First-principles data

According to r2SCAN, a random solid solution of CdSiAsP (I-42d, No. 122) has an atomic volume of 22.5 Å³ per atom.
According to r2SCAN, a random solid solution of ZnSe0.071O0.929 (P63mc, No. 186) has an atomic volume of 12.4 Å³ per atom.
According to r2SCAN, a random alloy of Zr5Ge2.25Ga0.75 (P63/mcm) has an atomic volume of 20.0 Å³ per atom.
At the r2SCAN+rVV10 level, Gd2SiCl2 (P-3m1, No. 164) shows an atomic volume of 26.7 Å³ per atom.
At the r2SCAN level, a random alloy of Mo0.5Cr0.5Si2 (P6222) shows an atomic volume of 12.5 Å³ per atom.
According to r2SCAN, a random solid solution of Y0.5Sc0.5S (Fm-3m, No. 225) has an atomic volume of 19.4 Å³ per atom.
At the r2SCAN+rVV10 level, the lead selenide PbSe2 (I4/mcm, No. 140) shows an atomic volume of 26.8 Å³ per atom.
According to r2SCAN, ZnMg2Se2S (Cmc21, No. 36) has an atomic volume of 23.9 Å³ per atom.
According to r2SCAN, a random solid solution of Ga0.75Al0.25N (P63mc, No. 186) has an atomic volume of 11.1 Å³ per atom.
At the r2SCAN+rVV10 level, a random alloy of Hf0.25Zr0.75Se3 (P21/m) shows an atomic volume of 24.0 Å³ per atom.
At the r2SCAN level, the calcium iridium boride Ca2Ir2B (Immm, No. 71) shows an atomic volume of 17.9 Å³ per atom.
At the r2SCAN level, the scandium iron carbide ScFeC2 (P4/nmm, No. 129) shows an atomic volume of 10.4 Å³ per atom.
At the r2SCAN+U level, a random alloy of Ni1.167Zn1.833V2O8 (Cmce) shows an atomic volume of 10.9 Å³ per atom.
According to r2SCAN+rVV10, TmDyGeI2 (R3m, No. 160) has an atomic volume of 31.6 Å³ per atom.
At the r2SCAN level, a random alloy of CuIn0.5Ga0.5Se2 (I-42d) shows an atomic volume of 23.2 Å³ per atom.
According to r2SCAN, a random solid solution of Al0.746Cu0.254 (Fm-3m, No. 225) has an atomic volume of 14.6 Å³ per atom.
At the r2SCAN level, MgSeO3·2H2O (P21/c, No. 14) shows an atomic volume of 9.7 Å³ per atom.
At the r2SCAN+rVV10 level, S4I2O15 (P1, No. 1) shows an atomic volume of 14.2 Å³ per atom.
According to r2SCAN, the Y-Sc-Ru compound YSc2Ru (P4/mmm, No. 123) has an atomic volume of 22.7 Å³ per atom.
According to r2SCAN, the calcium nickel oxide Ca3Ni2O7 (Cmc21, No. 36) has an atomic volume of 10.8 Å³ per atom.
According to r2SCAN, a random solid solution of SrSn0.875Hf0.125O3 (I4/mcm, No. 140) (remark: The cell didn't keep the structure that is given, since the atoms of one kind of site moved 0.32 Å together, so its values are those of a distorted form) has an atomic volume of 13.3 Å³ per atom.
At the r2SCAN level, Ga5Lu3O12 garnet shows an atomic volume of 11.3 Å³ per atom.
At the r2SCAN level, a random solid solution of YSi0.767Ge0.233 (Cmcm, No. 63) shows an atomic volume of 21.9 Å³ per atom.
According to r2SCAN+rVV10, the Pd-In-Bi compound PdInBi (Cmcm, No. 63) has an atomic volume of 23.2 Å³ per atom.
According to r2SCAN+rVV10, a random alloy of Sn0.625Mn0.375S (Pnma) (remark: The cell didn't keep the structure that is given, since its atoms moved up to 1.2 Å from their sites and it was strained by 8%, so its values are those of a distorted form) has an atomic volume of 23.2 Å³ per atom.
According to r2SCAN+rVV10, the Sr-Ir-Au compound Sr6IrAu (C2/m, No. 12) has an atomic volume of 43.0 Å³ per atom.
At the r2SCAN level, a random alloy of Hf0.5Ta0.5C (Fm-3m) shows an atomic volume of 11.7 Å³ per atom.
At the r2SCAN+rVV10 level, SbTe (P-3m1, No. 164) shows an atomic volume of 32.4 Å³ per atom.
At the r2SCAN level, orthorhombic ZnCu2SiSe4 shows an atomic volume of 21.1 Å³ per atom.
At the r2SCAN level, a random alloy of NbN0.233S0.767 (P-6m2) shows an atomic volume of 14.6 Å³ per atom.
According to r2SCAN, a random solid solution of ZnSiP1.25As0.75 (I-42d, No. 122) has an atomic volume of 19.8 Å³ per atom.
At the r2SCAN level, a random solid solution of Lu0.5V0.5B2 (P6/mmm, No. 191) shows an atomic volume of 9.3 Å³ per atom.